Simulation summary

Cr$_2$K$_2$O$_7$ (C2/c, No. 15) | DFT (r2SCAN) | c$_v$ at 298 K: 0.697 J g⁻¹ K⁻¹
V$_5$Se$_4$ (C2/m, No. 12) | DFT (r2SCAN) | average vibrational frequency of the vanadium atoms: 212 1/cm | average vibrational frequency of the selenium atoms: 159 1/cm
P$_2$TeO$_6$F$_2$ (P-3, No. 147) | r2SCAN and r2SCAN+rVV10 (remark: has imaginary modes) | high-frequency dielectric constant: 2.99 | index of refraction: 1.73 | Δn: 0.197 | sub-bandgap reflectance: 0.071 | α$_e$: 14.7 Å³ per formula unit | maximum polar-mode LO frequency ω$_{LO}$: 1182 1/cm
Ca2Mo3O8 (P-1) | r2SCAN+U and HSE06 | total (electronic + ionic) dielectric constant: 13.2
Na3YBr6 (P21/c) | r2SCAN+rVV10 | average volume per atom: 28.6 Å3/atom
Ti$_3$O$_3$N$_2$ (Cm, No. 8) | DFT (r2SCAN) (remark: signs depend on the cell's orientation) | linear electrooptic coefficient r62 (ionic term): 3.78 pm/V | linear electrooptic coefficient r11 (ionic term): 3.30 pm/V | linear electrooptic coefficient r33 (ionic term): 3.90 pm/V | linear electrooptic coefficient r53 (ionic term): -2.56 pm/V | linear electrooptic coefficient r23 (ionic term): 2.82 pm/V | linear electrooptic coefficient r21 (ionic term): 1.72 pm/V
TaBa$_2$O$_3$N (Cmcm, No. 63) | DFT (r2SCAN) | average volume per atom: 16.3 Å3/atom
delta1-MoN | DFT (r2SCAN) | average vibrational frequency of the molybdenum atoms: 207 1/cm | average vibrational frequency of the nitrogen atoms: 440 1/cm
SnMgCa (Pnma, No. 62), positive charge carriers (holes) | HSE06+SOC | maximum power factor divided by relaxation time at room temperature: 2.4 ×10¹⁰ W/(m K² s) | maximum power factor divided by relaxation time at 600 K: 9.1 ×10¹⁰ W/(m K² s) | maximum power factor divided by relaxation time at 900 K: 19 ×10¹⁰ W/(m K² s)
Sn$_3$Ca$_2$O$_8$ (P6$_3$mc, No. 186) | DFT (r2SCAN) (remark: without LO-TO splitting) | ω$_{max}$(Γ): 652 1/cm
Ga$_2$CaSb$_2$O$_7$ (R32, No. 155) | DFT (r2SCAN) | vibrational free energy F$_{vib}$ at T = 50 K: 62 meV/atom | vibrational free energy F$_{vib}$ at T = 100 K: 59 meV/atom | vibrational free energy F$_{vib}$ at T = 200 K: 46 meV/atom | vibrational free energy F$_{vib}$ at T = 298 K: 26 meV/atom | vibrational free energy F$_{vib}$ at T = 600 K: -74 meV/atom | vibrational free energy F$_{vib}$ at T = 1000 K: -262 meV/atom
K$_2$CdSe$_2$O$_6$ (R-3m, No. 166), n-type conduction | r2SCAN+SOC | Seebeck coefficient S at T = 900 K and doping concentration 1e+18 cm⁻³: -704 μV/K | Seebeck coefficient S at T = 900 K and doping concentration 1e+19 cm⁻³: -507 μV/K | Seebeck coefficient S at T = 900 K and doping concentration 1e+20 cm⁻³: -317 μV/K | Seebeck coefficient S at T = 900 K and doping concentration 1e+21 cm⁻³: -161 μV/K